First-principles data

| Crystal | Space group | Case | Theory | Result |
|---|---|---|---|---|
| Zn2Mg2SeTe3 | No. 160 | - | hybrid DFT (HSE06) | bulk modulus 44 GPa |
| BeCd4STe4 | Imm2 | - | MACE-MPA-0 (machine-learned potential) | highest zone-centre vibration of the computed cell 415.6 cm⁻¹ |
| CaScTeSe | R3m | on the lattice of CaYTeSe | hybrid DFT (HSE06) | density of states within about 0.2 eV of the Fermi level 0.485 states/eV per atom; mean Fermi velocity 4.577 10⁵ m/s |
| CrB-type ZrAl | Cmcm | - | PET-OMAD-S (machine-learned potential) | volume 19 Å³/atom |